First-principles data

indium sesquioxide (space group Cmc2₁)
functional: HSE06 hybrid DFT
unit-cell edge length a: 11.17 angstrom
lattice constant b: 6.244 angstrom
unit-cell edge length c: 5.612 angstrom
crystal density: 4.709 g/cm^3
nearest-neighbor distance averaged over all atoms: 2.003 angstrom
smallest first-neighbour distance of oxygen: 1.971 angstrom
experiment: In2O3 (bcc, Ia-3): density = 7.18 g/cm³

PbZn₇O₈ (space group P3m1), (0001) biaxial strain, ε = +3%
functional: PET-OMAD-S (machine-learned potential)
strain energy per atom: 12.47 meV/atom
mean in-plane stress σ∥ (positive = tensile): 5.120 GPa

ordered HgSn₂Se₂.₅Te₀.₅ (space group P3m1)
functional: OFR2
enthalpy of formation: -0.29 eV per atom

Cd3HgS3Se (space group Amm2)
functional: GGA-PBEsol
CBM effective mass: 0.05 m_e

Zr3TiSe4 (space group Fdd2), -2.4% biaxial strain in the (100) plane, other dimensions held
functional: GGA-PBEsol
near-Fermi-level density of states (DOS, window half-width ≈ 0.4 eV): 0.425 states/eV per atom
strain energy per atom: 22.73 meV/atom
mean in-plane stress σ∥ (positive = tensile): -8.520 GPa

EuMgAl₃ (space group I4̄m2)
functional: GGA-PBEsol
cell volume per atom: 21.7 Å3/atom

chalcopyrite zinc germanium arsenide
functional: HSE06 hybrid DFT
unit-cell edge length a: 5.694 angstrom
unit-cell edge length c: 11.21 angstrom
crystal density: 5.261 g/cm^3
nearest-neighbor distance averaged over all atoms: 2.446 angstrom
smallest first-neighbour distance of zinc: 2.466 angstrom
largest Zn–ligand distance in the first coordination shell: 2.466 angstrom
experiment: a = 5.672, c = 11.153 Å (chalcopyrite, 298 K), density = 5.29 g/cm³ (298 K, pycnometry)

Ce3ZnN (space group P4/mmm)
functional: SevenNet-0 (machine-learned potential)
remark: doubtful: it relaxed to a cell whose proportions differ from the given one's by over 8%
Hill shear modulus: 33.25 GPa
Young's modulus (Voigt–Reuss–Hill average): 85.66 GPa
C11: 99.24 GPa
C12: 57.63 GPa
C13: 41.86 GPa
C33: 125.5 GPa